Calculated properties

Task: estimate the HSE06+BSE result for CuAlW$_2$O$_8$ [P-3m1, trigonal].
Answer: electron–hole binding energy of the lowest direct excitonic state 1.764 eV, photon energy of the first optically allowed exciton resonance 2.954 eV and lowest photon energy hν with α ≥ 10 μm⁻¹ 2.930 eV

Q: What does HSE06+BSE give for ZnAl$_2$O$_4$ [Cmcm, orthorhombic]?
A: The electron–hole binding energy of the lowest direct excitonic state is 0.560 eV, the photon energy of the first optically allowed exciton resonance is 5.123 eV, the R(589 nm) is 9.013 % and the n(589 nm) is 1.858.
As measured, ZnAl2O4 (gahnite, Fd-3m) has a refractive index of 1.8 (at 589 nm).

Q: What does HSE06+BSE give for SO$_3$ [Ama2, orthorhombic]?
A: The electron–hole binding energy of the lowest direct excitonic state is 2.410 eV, the photon energy of the first optically allowed exciton resonance is 5.560 eV and the RI at 589 nm (incl. excitons) is 1.643.

Task: estimate the HSE06+BSE result for CSe$_2$ [P4$_2$/mnm, tetragonal].
Answer: electron–hole binding energy of the lowest direct excitonic state 2.243 eV and photon energy of the first optically allowed exciton resonance 2.601 eV